formula  space group  case  functional  remark  result
NbC  Fm-3m, cubic  yttrium at the niobium position (Y(Nb))  r²SCAN  -  q_Bader(Y) 1.73 e; atomic magnetic moment of yttrium 0 μ_B; Ω_rel 6.8 Å³; minimum Y-C distance 2.33 Å
fluorinated bixbyite-type Y2O3(111) with 3.1 F atoms/nm² in bridge sites  -  surface Y atom (bonded to 5 O, and to S of the adsorbate; 1.4 Å below the adsorbate-free surface's top heavy atom; one of 3 alike) beside reacted EtSH (split into C2H5S (on Y) and H (on O)), coverage = 0.52/nm2  r²SCAN on r²SCAN+rVV10 geometries  other products may be lower  ground-state Bader charge of Y 2.20 e; atoms-in-molecules (AIM) charge on Y with the core vacancy present and its charge counted 2.48 e; difference between the highest and lowest initial-state Y 3d5/2 shifts of like atoms 0.41 eV
MoP  P-6m2, hexagonal  yttrium diffusing by the vacancy mechanism, Mo-site substitutional–vacancy pair, vacancy also on the Mo site  r²SCAN  a structure wasn't relaxed in its final electronic state  QB(Y, TS) from Bader charge analysis 1.59 e; m_Y at the TS 0.01 μ_B; relaxation volume at the saddle point 16.8 Å³; shortest Y–P separation in the transition-state geometry 2.61 Å; shortest Y–Mo separation in the transition-state geometry 3.18 Å